Simulation summary

formula & space group & functional & lowest direct quasiparticle bandgap at the evGW₀ level [eV] \\
\hline
MgAl$_2$GeN$_4$ & Pmn2$_1$ & evGW0 from r²SCAN & 5.67 \\
Zn$_2$Ge$_3$O$_8$ & P4$_3$32 & evGW0 from r²SCAN & 5.66 \\